Crystal & Case & Functional & Remark & Result \\
\hline
amorphous In-Zn mixed oxide with a molar In-to-Zn ratio of 1:2 & Zn atom (neighbours O at 1.88, 1.91, 2.02 and 2.41 Å; nearest metal Zn at 2.77 Å; 2.28 Å from the defect) at an O vacancy (charge +2; the missing O was bonded to 2 In and 2 Zn; nearest metals Zn at 2.3 Å, Zn at 2.3 Å, In at 2.7 Å, In at 3.0 Å and Zn at 3.0 Å) & HSE06 on r2SCAN geometries & such values missed their lab check; a learned potential made the glass & quadrupole coupling C_Q of ⁶⁷Zn 44.8 MHz; field-gradient asymmetry η 0.75 \\
amorphous In-Zn oxide (In:Zn = 1:5) & Zn atom (bonded to 4 O; 2.54 Å from the defect) at interstitial H (charge -1; as a hydroxyl; nearest metals Zn at 2.4 Å, Zn at 2.4 Å, Zn at 2.5 Å, Zn at 2.6 Å and Zn at 2.6 Å) & DFT (r2SCAN) & such values missed their lab check; a learned potential made the glass; it may ionize in a larger cell; metals trap two of the electrons, and in HSE06 such forms are almost never as stable as charge +1; includes a lasting rearrangement of the glass & quadrupole coupling C_Q of ⁶⁷Zn 17.9 MHz; field-gradient asymmetry η 0.04 \\
amorphous In-Ga-Zn oxide (In:Ga:Zn = 2:1:3) & Zn atom (bonded to 4 O; 3.50 Å from the defect) at an O vacancy holding one H (charge -1; as H on metal; the missing O was bonded to 2 In and 1 Ga; nearest metals In at 1.9 Å, Ga at 1.9 Å, In at 2.4 Å, Zn at 2.6 Å and Zn at 3.3 Å) & LAK on r2SCAN geometries & such values missed their lab check; a learned potential made the glass; it may ionize in a larger cell; metals trap two of the electrons, and in HSE06 such forms are almost never as stable as charge +1; the sign means little, as η is near 1 & quadrupole coupling C_Q of ⁶⁷Zn 22.7 MHz \\
amorphous In-Zn mixed oxide with a molar In-to-Zn ratio of 5:1 & Zn atom (bonded to 4 O; to 5 O without the defect; 2.55 Å from the defect) at interstitial H (charge -1; as a hydroxyl; nearest metals Zn at 2.5 Å, In at 2.7 Å, In at 2.9 Å, In at 2.9 Å and In at 3.1 Å) & DFT (r2SCAN) & such values missed their lab check; a learned potential made the glass; it may ionize in a larger cell; metals trap two of the electrons, and in HSE06 such forms are almost never as stable as charge +1; includes a lasting rearrangement of the glass & quadrupole coupling C_Q of ⁶⁷Zn -21.6 MHz; field-gradient asymmetry η 0.42 \\
amorphous Ga-Zn mixed oxide with a molar Ga-to-Zn ratio of 1:5 & Zn atom (bonded to 3 O; to 4 O without the defect; 1.80 Å from the defect) at an O vacancy (charge +2; the missing O was bonded to 1 Ga and 2 Zn; nearest metals Zn at 1.8 Å, Zn at 1.8 Å, Ga at 2.9 Å, Zn at 3.1 Å and Zn at 3.5 Å) & DFT (r2SCAN) & such values missed their lab check; a learned potential made the glass & quadrupole coupling C_Q of ⁶⁷Zn 48.4 MHz; field-gradient asymmetry η 0.79 \\
amorphous indium gallium zinc oxide with an atomic ratio of In:Ga:Zn = 1:3:6 & Zn atom (bonded to 4 O; 2.86 Å from the defect) at an O vacancy (charge +2; the missing O was bonded to 4 Zn; nearest metals Zn at 2.1 Å, Zn at 2.6 Å, Zn at 2.8 Å, Zn at 2.9 Å and Ga at 3.5 Å) & DFT (r2SCAN) & such values missed their lab check; a learned potential made the glass & quadrupole coupling C_Q of ⁶⁷Zn 35.3 MHz; field-gradient asymmetry η 0.21 \\
amorphous In-Zn oxide (In:Zn = 1:3) & Zn atom (bonded to 4 O; 3.77 Å from the defect) at an O vacancy with one H 3.0 Å away (charge -1; as H on metal; the missing O was bonded to 1 In and 3 Zn; the metals nearest to the vacant site are Zn at 1.4 Å, Zn at 1.5 Å, In at 2.1 Å, Zn at 2.5 Å and Zn at 3.2 Å) & LAK on r2SCAN geometries & such values missed their lab check; a learned potential made the glass; it may ionize in a larger cell; metals trap two of the electrons, and in HSE06 such forms are almost never as stable as charge +1 & quadrupole coupling C_Q of ⁶⁷Zn 18.8 MHz \\
amorphous Ga-Zn mixed oxide with a molar Ga-to-Zn ratio of 1:1 & Zn atom (bonded to 4 O at 1.94 to 2.10 Å), defect-free, quenched sample 7 & DFT (r2SCAN) & such values missed their lab check; a learned potential made the glass & quadrupole coupling C_Q of ⁶⁷Zn 11.4 MHz; field-gradient asymmetry η 0.68 \\